First-principles data

Crystal & Symmetry & System & Theory & Remark & Result \\
\hline
RbEuS2O8 & C2/c & neutral O vacancy (site 2 of 4), 48-atom cell, from the pure elements & DFT (PBEsol) & - & E_f 2.62 eV \\
Ba4In2O & I41/amd & Si substituting for In, 1 in 8 & r2SCAN meta-GGA & - & unit-cell edge length c 31.10 angstrom; ΔV_atom/V_atom -0.350 % \\
ordered PbSe0.5Te0.5 (001) & I4_1/amd & thickness t = 9.4 Å & r2SCAN meta-GGA & - & EA 3.93 eV \\
InGeTe & R-3m & - & r2SCAN+D3(BJ) & - & lattice parameter a 4.195 angstrom; unit-cell edge length c 36.84 angstrom; density ρ 5.591 g/cm^3; mean nearest-neighbour distance 2.657 angstrom; mean interlayer distance 12.28 angstrom \\
NaCd4P3 & R-3m & (11-20) surface, 8.6 Å film & r2SCAN meta-GGA & - & surface energy per unit area 0.61 J m⁻² \\
Pd3Te4 (10-11) & R-3m & thickness t = 10.5 Å & r2SCAN meta-GGA & - & vacuum work function 4.78 eV \\
Ti2SiAs3 & P-4m2 & neutral O interstitial defect, 24-atom cell, chemical potentials of the pure elements & r2SCAN meta-GGA & - & E_f -1.73 eV \\
NaLiCO3 & P6_3/mmc & - & G0W0+BSE & - & binding energy of the lowest Q = 0 exciton 1.651 eV; n(589 nm) with excitonic effects 1.536 \\
WCrFeAl & F-43m & Ga atom occupying an Al lattice site, 1 of 8 replaced & r2SCAN+rVV10 & doubtful: the cells may be in different spin or electronic states, so their differences needn't come from the stated change & substitutional energy 0.38 eV \\
WSSe & Pnnm & - & rev-vdW-DF2 & - & E_form -0.76 eV/atom \\
orthorhombic Co2Si (110) & - & thickness t = 4.4 Å & DFT (PBEsol) & - & vacuum work function 4.80 eV \\
La3Pd2Ag (11-20) & R-3c & thickness t = 7.7 Å & DFT (PBEsol) & doubtful: the cells may differ in a second way, such as a distortion that only some of them made, so their differences needn't come from the stated change & vacuum work function 2.90 eV \\
NbMo3C2N2 & P-6m2 & neutral Mo vacancy (next to 6 C), supercell size: 32 atoms & DFT-LDA & - & N(E) within ~0.4 eV of EF 0.377 states/eV per atom \\
Au3Ag3Ga (10-10) & P6_3/m & thickness t = 13.1 Å & PET-OMat-S (machine-learned potential) & - & surface energy per unit area 0.71 J m⁻² \\
NiAs-type ScTe & - & Nb atom occupying a Sc lattice site, 1 of 24 replaced & WC & doubtful: it includes the strain energy of another functional's geometry & substitutional energy 2.42 eV \\
TiTaNbIr (110) & F-43m & thickness t = 8.9 Å & HSE06 hybrid DFT & - & N(E) within ~0.2 eV of EF 0.585 states/eV per atom \\
Ni4Al & - & thin film exposing the (001) face, roughly 7 Å in thickness, outermost Al sites occupied by Mo & DFT (PBEsol) & - & theoretical band-gap energy 0.00 eV \\
LaVN2 (10-10) & P3_121 & thickness t = 16.0 Å & HSE12s & - & theoretical band-gap energy 0.00 eV \\
Ag5Al7 & Pm & - & rev-vdW-DF2 & - & N(E) within ~0.4 eV of EF 0.282 states/eV per atom \\
IrGaGe2 (010) & Cmcm & thickness t = 12.8 Å & r2SCAN meta-GGA & - & mean nearest-neighbour distance 2.566 angstrom; geometric slab thickness excluding atomic radii 11.85 angstrom; separation of the closest pair of atoms 2.456 angstrom \\
Ni3Sn-type Ni3In (10-10) & - & thickness t = 9.1 Å & HSE06 hybrid DFT & doubtful: it includes the strain energy of another functional's geometry & surface energy per unit area 1.09 J m⁻² \\
Fe2CoNi3 (100) & Cmmm & thickness t = 5.2 Å & HSE06 hybrid DFT & doubtful: it includes the strain energy of another functional's geometry & surface energy per unit area 2.22 J m⁻² \\
Ga5Al3N5P3 & P3m1 & - & r2SCAN meta-GGA & - & lattice parameter a 3.400 angstrom; unit-cell edge length c 22.57 angstrom \\
V4AuAlC2 & P-6m2 & neutral C vacancy, 32-atom cell, chemical potentials of the pure elements & r2SCAN meta-GGA & - & E_f 2.93 eV \\